{"formula": "MnAu6Ga2", "sg": "C2/c", "xc": "r2SCAN", "saturation magnetic polarisation Js [T]": 0.33, "spin polarization of the density of states at the Fermi level [%]": -8}
{"formula": "BaZnMnF6", "sg": "P312", "xc": "r2SCAN+U", "saturation magnetic polarisation Js [T]": 0.40}
{"formula": "Li₂CeNpSe₄", "sg": "#10", "xc": "r2SCAN", "saturation magnetic polarisation Js [T]": 0.29}
{"formula": "Li4AgNp3Se8", "sg": "R-3m", "xc": "r2SCAN", "saturation magnetic polarisation Js [T]": 0.31, "spin polarization of the density of states at the Fermi level [%]": 100}
{"formula": "Sr₃CaFe₄O₁₂", "sg": "#38", "xc": "r2SCAN+U", "saturation magnetic polarisation Js [T]": 0.83, "spin polarization of the density of states at the Fermi level [%]": 100}
{"formula": "K₃Mg₂PuCl₉", "sg": "#12", "xc": "r2SCAN+rVV10", "saturation magnetic polarisation Js [T]": 0.17}
{"formula": "Cs2AmBr6", "sg": "P-3m1", "xc": "r2SCAN+rVV10", "saturation magnetic polarisation Js [T]": 0.18}
{"formula": "Fe₆BC", "sg": "#26", "xc": "r2SCAN", "saturation magnetic polarisation Js [T]": 2.11, "spin polarization of the density of states at the Fermi level [%]": -48}
{"formula": "Ca₂EuV₂O₈", "sg": "#166", "xc": "r2SCAN", "saturation magnetic polarisation Js [T]": 0.48}
{"formula": "Cs₃KCa₂F₉", "sg": "#164", "xc": "r2SCAN", "saturation magnetic polarisation Js [T]": 0.038, "spin polarization of the density of states at the Fermi level [%]": -100}
{"formula": "CoO2", "sg": "Pbcn", "xc": "r2SCAN+U", "saturation magnetic polarisation Js [T]": 0.46, "spin polarization of the density of states at the Fermi level [%]": -100}
{"formula": "Fe2Pd4Au3", "sg": "C2/m", "xc": "r2SCAN", "saturation magnetic polarisation Js [T]": 0.63, "spin polarization of the density of states at the Fermi level [%]": -55}